When tetragonal Ag2SiAs2 [I-42d, no. 122] is calculated with HSE06 with spin-orbit coupling, the ΔEg (smallest vertical gap minus band gap, HSE06 with SOC) is 0.00 eV and the decrease in the HSE06 bandgap on including SOC is 0.01 eV.
We ran HSE06 with spin-orbit coupling on rhombohedral PdGeS [R3, no. 146] and found that its ΔEg (smallest vertical gap minus band gap, HSE06 with SOC) is 0.48 eV and its decrease in the HSE06 bandgap on including SOC is 0.02 eV.